First-principles data

Q: What does HSE06+D3 give for a nanosheet of monoclinic ordered Sr0.5Ca0.5I2 in P2/m, No. 10 (1 ML)?
A: The theoretical band gap is 5.12 eV.

Task: estimate the r2SCAN result for the point defect V_{Ge}[0] in hexagonal ordered Sn0.5Ge0.25Si0.25 in P63mc, No. 186 (cell size N_atoms = 32).
Answer: average outward displacement of the defect's nearest neighbors -0.528 Å and max. displacement of host atoms 2.087 Å